Calculated properties

compound & space group & functional & result \\
\hline
Nb$_4$GaGe & P4/mcc & r2SCAN & average volume of niobium atoms by Bader partitioning 16.9 Å^3; average volume of gallium atoms by Bader partitioning 16.9 Å^3; average volume of germanium atoms by Bader partitioning 17.6 Å^3 \\
AlPSe4 & P-42c & HSE06 & calculated minimum vertical gap between the valence and conduction bands 2.66 eV; calculated E$_g$^SOC 2.42 eV \\
TiV$_2$Te$_6$ & P$\bar{1}$ & HSE06 & calculated band gap 0.00 eV \\
Ni$_2$RhCu & I4/mmm & r2SCAN & real part of the dielectric function at 633 nm -17; imaginary part of the dielectric function at 633 nm 28 \\
Fe$_2$Pd$_3$Cu$_3$ & Immm & r2SCAN & net magnetic moment μ 0.82 Bohr magnetons per atom \\
Mn(NH$_3$)$_2$I$_2$ & C2/m & r2SCAN+U+rVV10 & I 5p PDOS per atom integrated over occupied states 5.6; occupied I 5p band center relative to the valence band maximum -1.52 eV \\
MoIrZn$_2$ & P4mm & r2SCAN & real part of the dielectric function at 633 nm 18; imaginary part of the dielectric function at 633 nm 27 \\
CsYbBr3 & Pm-3m & r2SCAN+rVV10 & shear modulus G 14.6 GPa; Young's modulus 36.8 GPa; Poisson's coefficient ν 0.26; mass per unit volume 5.02 g/cm3; modulus of hydrostatic compression 25.5 GPa; universal anisotropic index 1.3 \\